{"formula": "(010) IrGaAl4 surface", "sg": "I41/amd", "case": "10.5-Å-thick slab", "xc": "r2SCAN meta-GGA", "work function [eV]": 4.55}
{"formula": "Mg4AgIn5", "case": "thin (110)-oriented layer, approximately 9 Å thick, with Cd on the outermost In sites", "xc": "HSE06 hybrid DFT", "work function [eV]": 3.91}
{"formula": "Pt3Au2", "case": "thin (0001)-oriented layer, thickness ≈ 12 Å, indexed as {111} in the underlying cubic cell, Cu substituted for the outermost Pt", "xc": "HSE06 hybrid DFT", "remark": "doubtful", "work function [eV]": 4.45}
{"formula": "(100) HfNb2Mo8 surface", "sg": "C2/m", "case": "7.8-Å-thick slab", "xc": "r²SCAN+rVV10+SOC", "work function [eV]": 4.01}
{"formula": "(010) Sc6IrCo5 surface", "sg": "Cmmm", "case": "13.1-Å-thick slab", "xc": "HSE06 hybrid DFT", "work function [eV]": 3.93}
{"formula": "(010) AuZn5 surface", "sg": "P21/m", "case": "12.0-Å-thick slab", "xc": "DFT (PBEsol)", "work function [eV]": 4.10}
{"formula": "(100) ordered W0.8Mo0.2Si2 surface", "sg": "C2/m", "case": "8.3-Å-thick slab", "xc": "DFT (PBEsol)", "work function [eV]": 4.54}
{"formula": "YbHgSn", "sg": "P63mc", "case": "(11-20) surface, 7.2 Å film", "xc": "DFT (PBEsol)", "work function [eV]": 4.06}
{"formula": "(110) Ir2Rh surface", "sg": "P4/mmm", "case": "7.6-Å-thick slab", "xc": "HSE06 hybrid DFT", "work function [eV]": 5.58}
{"formula": "AgIn5", "case": "(010) film, about 13 Å thick", "xc": "HSE06 hybrid DFT", "remark": "doubtful", "work function [eV]": 4.23}
{"formula": "LaCoPdSb2", "sg": "P4/nmm", "case": "(110) surface, 9.0 Å film", "xc": "HSE12s", "work function [eV]": 4.33}
{"formula": "(110) NiAu2Zn surface", "sg": "P4mm", "case": "4.0-Å-thick slab", "xc": "r2SCAN meta-GGA", "work function [eV]": 4.89}
{"formula": "(010) Ni2Zr2Ge3 surface", "sg": "Cmcm", "case": "8.5-Å-thick slab", "xc": "DFT-LDA", "work function [eV]": 4.51}
{"formula": "(110) MoAs2 surface", "sg": "C2/m", "case": "9.1-Å-thick slab", "xc": "r2SCAN meta-GGA", "work function [eV]": 4.77}
{"formula": "(0001) V2WMo2 surface", "sg": "R-3m", "case": "13.3-Å-thick slab", "xc": "r2SCAN meta-GGA", "work function [eV]": 3.90}
{"formula": "Rh2B", "case": "thin (001)-oriented layer, ≈8-Å-thick layer", "xc": "r2SCAN meta-GGA", "work function [eV]": 5.04}
{"formula": "(11-20) Zr4ZnInC2 surface", "sg": "P-6m2", "case": "6.6-Å-thick slab", "xc": "HSE06 hybrid DFT", "work function [eV]": 3.02}
{"formula": "Zr2TiSi2", "sg": "P4/mbm", "case": "(100) surface, 10.2 Å film", "xc": "r2SCAN meta-GGA", "work function [eV]": 3.43}
{"formula": "(110) ordered Hf0.5Zr1.5Au surface", "sg": "P4mm", "case": "6.9-Å-thick slab", "xc": "r²SCAN+rVV10+SOC", "work function [eV]": 3.91}
{"formula": "HfTi2Al2", "case": "thin (100)-oriented layer, around 7 Å in thickness, indices relative to the ordered structure's axes, outermost Al exchanged for In", "xc": "DFT-LDA", "work function [eV]": 4.23}
{"formula": "MnCoB2", "sg": "Pmc21", "case": "(010) surface, 4.0 Å film", "xc": "r2SCAN meta-GGA", "work function [eV]": 4.54}
{"formula": "(110) La4CuZn surface", "sg": "P4/mmm", "case": "7.9-Å-thick slab", "xc": "WC", "work function [eV]": 2.12}
{"formula": "(101) Ti5RhSb2 surface", "sg": "I4/mcm", "case": "4.6-Å-thick slab", "xc": "DFT (PBEsol)", "work function [eV]": 4.30}
{"formula": "(0001) Au2Cu3 surface", "sg": "R-3m", "case": "14.3-Å-thick slab", "xc": "HSE06 hybrid DFT", "work function [eV]": 4.43}